monoclinic ordered WTe₁.₅S₀.₅ (#8) by r2SCAN+rVV10 -> bulk modulus 42 GPa
AgAlO2 (I-42d) by r2SCAN+D3(BJ) (remark: doubtful: it includes the strain energy of another functional's geometry) -> E_form -2.15 eV/atom